With harmonic transition-state theory on optB88-vdW//rev-vdW-DF2, we obtain for the reaction Ru(Me-amd)* + O* → Ru* + CH3NC(CH3)(O)NCH3* on Ru(10-15) (Me-amd: N,N'-dimethylacetamidinate) (remark: the same calculation in rev-vdW-DF2 missed its lab check on barriers; the saddle has no imaginary mode on a rigid slab; the saddle is only one stage's, and another may be higher; the barrier may be too low, as DFT didn't follow the whole path; DFT didn't follow the whole path) a log10 of the forward rate constant in site⁻¹ s⁻¹ at 200 °C and unit coverages of -14.6, a log10 of the forward rate constant in site⁻¹ s⁻¹ at 300 °C and unit coverages of -10.0, a log10 of the forward rate constant in site⁻¹ s⁻¹ at 400 °C and unit coverages of -6.8 and a log10(k<sub>rev</sub>/s⁻¹) at 300 °C, per site at unit coverages of 3.3. With harmonic transition-state theory on optB88-vdW//rev-vdW-DF2, we obtain for Si<sub>2</sub>(ads) → 2 Si(ads) on Mo(321) (remark: the same calculation in rev-vdW-DF2 missed its lab check on barriers; an adsorbate's atoms are at most weakly bonded to each other) a log10 of the rate constant of the forward reaction in s⁻¹ at 200 °C of 9.5, a log10 of the rate constant of the forward reaction in s⁻¹ at 300 °C of 10.1 and a log10 of the rate constant of the forward reaction in s⁻¹ at 400 °C of 10.4. With harmonic transition-state theory on optB88-vdW//rev-vdW-DF2, we obtain for the surface reaction cyclo[C(CHCH<sub>3</sub>)CHCHCHCH](ads) → cyclo[C(CHCH<sub>2</sub>)CHCHCHCH](ads) + H(ads) on Rh(111) (remark: the same calculation in rev-vdW-DF2 missed its lab check on barriers) a log10 of the rate constant of the forward reaction in s⁻¹ at 200 °C of 6.2, a log10 of the rate constant of the forward reaction in s⁻¹ at 300 °C of 7.4, a log10 of the rate constant of the forward reaction in s⁻¹ at 400 °C of 8.2, a log10(k<sub>rev</sub>/s⁻¹) at 300 °C, per site at unit coverages of 6.4 and a base-10 logarithm of the reactive sticking coefficient at 300 °C of 0.0.